Simulation summary

Q: What does one-shot HSE06 on r2SCAN+rVV10 orbitals and geometries give for an unsupported 8-cation-layer HfO2 (110) slab cleaved from the tetragonal P42/nmc phase (hkl for a 3.6 × 3.6 × 5.2 Å cell, adsorbate-free, in-plane cell optimized, areas quoted as cleaved) (remark: not checked against measurements; the k-mesh can miss a band edge)?
A: The IE (higher-E_vac face) is 8.52 eV, the ionisation potential referenced to the lower of the two faces' vacuum levels is 8.44 eV, the EA (higher-vacuum-level surface) is 3.09 eV and the EA (lower-vacuum-level face) is 3.01 eV.